DFT results

[PBEsol on HSE06 geometries] wurtzite ZnO (P63mc), Ir on Zn's site, charge +2, spin 1/2, about Cs symmetry, nucleus: Ir with 5 O at 1.92 to 2.07 Å, part of the defect and with the most spin (remark: transition-metal guests' couplings missed their lab check; sensitive to the k-mesh; much of the isotropic part may be the PAW potential's error; the PAW potential made test molecules' isotropic parts too large; rough, as it's sensitive to the k-mesh; the orbital term is left out, and may be large; the isotropic part lacks core polarization): isotropic ¹⁹³Ir hyperfine coupling a = 31.4 MHz
[DD-PBE0 on HSE06 geometries] zinc-blende GaAs (#216), Ir_{i}, charge +2, spin 1/2, about Cs symmetry, nucleus: Ir with 4 As at 2.42 to 2.46 Å and 1 Ga at 2.43 Å, part of the defect and with the most spin (remark: transition-metal guests' couplings missed their lab check; much of the isotropic part may be the PAW potential's error; the PAW potential made test molecules' isotropic parts too large; the orbital term is left out, and may be large; the isotropic part lacks core polarization): isotropic ¹⁹³Ir hyperfine coupling a = -23.3 MHz
[PBEsol on HSE06 geometries] α-Al2O3 (#167), Ir_{Al}, charge -3, spin 1/2, about C1 symmetry, nucleus: Ir with 3 O at 1.98 to 2.25 Å, part of the defect and with the most spin (remark: transition-metal guests' couplings missed their lab check; this charge is never the stable one; much of the isotropic part may be the PAW potential's error; the PAW potential made test molecules' isotropic parts too large; the orbital term is left out, and may be large; the isotropic part lacks core polarization): isotropic ¹⁹³Ir hyperfine coupling a = 297 MHz